DFT results

Cs₄PBr (R-3m, #166), neutral phosphorus vacancy (V_P), 24-site supercell, all Δμ = 0 relative to the elemental phases
functional: PET-OMat-S (machine-learned potential)
ΔEf: 1.18 eV

monoclinic HfO₂ (P2₁/c, #14), neutral oxygen self-interstitial (Oᵢ), 24-atom cell, Hf-rich growth conditions
functional: DFT (PBE)
ΔEf: 6.97 eV

Zn₄Te₃S (P-43m, #215), neutral zinc vacancy (V_Zn), 32-site supercell, all Δμ = 0 relative to the elemental phases
functional: DFT (PBEsol)
ΔEf: 2.21 eV

SnGe5N8 (Pm), neutral Cu interstitial, 28-atom cell, from the pure elements
functional: r2SCAN meta-GGA
ΔEf: 2.48 eV

Mo2SSe2Te (P3m1), neutral Se-on-Te antisite, 24-atom cell, from the pure elements
functional: optB86b-vdW
remark: doubtful: it includes the strain energy of another functional's geometry
ΔEf: -0.91 eV

FeNi6Sb (P4/mmm), neutral Fe vacancy, 32-atom cell, from the pure elements
functional: PET-OMat-S (machine-learned potential)
ΔEf: 1.75 eV

AlGa₃GeO₈ (Cm, #8), neutral oxygen vacancy (V_O) (site 5 of 8), 26-site supercell, all Δμ = 0 relative to the elemental phases
functional: MACE-MPA-0 (machine-learned potential)
ΔEf: 6.12 eV

Pt (Fm-3m), neutral Pt interstitial, 27-atom cell, from the pure elements
functional: r2SCAN meta-GGA
remark: doubtful
ΔEf: 7.99 eV

rock-salt CdS (Fm-3m), neutral S vacancy, 32-atom cell, S-rich
functional: DFT (PBEsol)
ΔEf: 2.20 eV

Al₄WTi (Amm2, #38), neutral titanium vacancy (V_Ti), 36-site supercell, all Δμ = 0 relative to the elemental phases
functional: DFT (PBE)
ΔEf: 1.83 eV

Zn₄ScNaN₄ (P2/m, #10), neutral zinc vacancy (V_Zn) (4-fold site), 30-site supercell, all Δμ = 0 relative to the elemental phases
functional: MACE-MPA-0 (machine-learned potential)
ΔEf: 1.04 eV

As₂Te₃ (C2/m, #12), neutral tellurium vacancy (V_Te) (site 1 of 3), 30-atom cell, Te-rich growth conditions
functional: PBE+D3(BJ)
remark: doubtful
ΔEf: 1.69 eV

TiHfPb₂O₆ (Pmm2, #25), neutral lead self-interstitial (Pbᵢ), 30-site supercell, all Δμ = 0 relative to the elemental phases
functional: DFT (PBEsol)
ΔEf: 6.51 eV

Al₃GaO₆ (Cm, #8), neutral aluminum vacancy (V_Al) (site 2 of 3), 30-site supercell, all Δμ = 0 relative to the elemental phases
functional: SevenNet-l3i5 (machine-learned potential)
ΔEf: 11.94 eV

4H-NbSe₂ (P-6m2, #187), neutral selenium vacancy (V_Se) (site 1 of 4), 36-atom cell, Se-rich growth conditions
functional: PBE+D3(BJ)
ΔEf: 2.78 eV

InSc₂BiN₄ (P4/mmm, #123), neutral bismuth vacancy (V_Bi), 32-site supercell, all Δμ = 0 relative to the elemental phases
functional: DFT (PBEsol)
ΔEf: 0.08 eV

Ga₂In₂Se₃Te (P3m1, #156), neutral tellurium vacancy (V_Te), 32-site supercell, all Δμ = 0 relative to the elemental phases
functional: PBE+D3
remark: doubtful: it includes the strain energy of another functional's geometry
ΔEf: 0.79 eV

AlGaInN₃ (P3m1, #156), neutral gallium-on-aluminum antisite (Ga_Al) (site 1 of 2), 36-site supercell, all Δμ = 0 relative to the elemental phases
functional: DFT (PBE)
ΔEf: 1.73 eV

Pt₅S₂Se₈ (P1, #1), neutral platinum-on-selenium antisite (Pt_Se) (site 8 of 8), 30-site supercell, all Δμ = 0 relative to the elemental phases
functional: PET-MAD-S 1.6 (machine-learned potential)
remark: doubtful: it includes the strain energy of another functional's geometry
ΔEf: 1.89 eV

Sc2PBr3 (P4/mmm), neutral Br interstitial, 24-atom cell, from the pure elements
functional: DFT (PBE)
ΔEf: 0.01 eV

PbSnS2 (Amm2), neutral Pb-on-S antisite (5-fold site), 24-atom cell, from the pure elements
functional: PET-OMat-S (machine-learned potential)
ΔEf: 2.30 eV

Al₅GaSb₆ (Cm, #8), neutral antimony vacancy (V_Sb) (site 4 of 6), 36-site supercell, all Δμ = 0 relative to the elemental phases
functional: DFT (PBEsol)
remark: doubtful
ΔEf: 3.23 eV

Nb₂CP MAX phase, neutral niobium vacancy (V_Nb), 32-site supercell, all Δμ = 0 relative to the elemental phases
functional: DFT (PBEsol)
ΔEf: 3.95 eV

AlLaO₃ (I4/mcm, #140), neutral aluminum vacancy (V_Al), 40-site supercell, all Δμ = 0 relative to the elemental phases
functional: MACE-MPA-0+D3(BJ) (machine-learned potential)
ΔEf: 11.53 eV

orthorhombic CuSrO₂, neutral interstitial lithium (Liᵢ), 32-site supercell, all Δμ = 0 relative to the elemental phases
functional: DFT (PBE)
remark: doubtful: it includes the strain energy of another functional's geometry
ΔEf: -0.96 eV

AlInSb₂ (P-4m2, #115), neutral antimony-on-indium antisite (Sb_In), 32-site supercell, all Δμ = 0 relative to the elemental phases
functional: DFT-LDA
remark: doubtful: it includes the strain energy of another functional's geometry
ΔEf: 1.52 eV

Sr2GaSbO6 (I4/m), neutral Sb vacancy, 40-atom cell, from the pure elements
functional: PBEsol+D3(BJ)
remark: doubtful: it includes the strain energy of another functional's geometry
ΔEf: 11.69 eV

B2Te5 (I4/m), neutral B vacancy, 28-atom cell, Te-rich
functional: SCAN
remark: doubtful: it includes the strain energy of another functional's geometry
ΔEf: 1.38 eV

Pt2Al3 (P-3m1), neutral Al vacancy (6-fold site), 30-atom cell, Al-rich
functional: PET-MAD-S 1.6 (machine-learned potential)
ΔEf: 2.38 eV

HfZr3O8 (Amm2), neutral Hf-on-Zr antisite (site 1 of 2), 24-atom cell, from the pure elements
functional: DFT (PBEsol)
ΔEf: -0.30 eV

NiCo₂Si₆ (P-3m1, #164), neutral silicon vacancy (V_Si) (next to 1 Co and 3 Ni), 36-site supercell, all Δμ = 0 relative to the elemental phases
functional: DFT-LDA
ΔEf: 2.35 eV

AlBN2 (P3m1), neutral B vacancy (site 2 of 2), under -2% of biaxial strain in the (0001) plane (on the ordered crystal's own axes), 32-atom cell, from the pure elements
functional: DFT (PBE)
remark: doubtful: it includes the strain energy of another functional's geometry
ΔEf: 6.76 eV